First-principles data

Task: estimate the r²SCAN+D3(BJ) result for a sheet of Bi6Te5SSe3 (remark: doubtful: it includes the strain energy of another functional's geometry).
Answer: mixing energy relative to isostructural Bi₂Te₂Se and Bi₂S₂Se sheets 11.76 meV per atom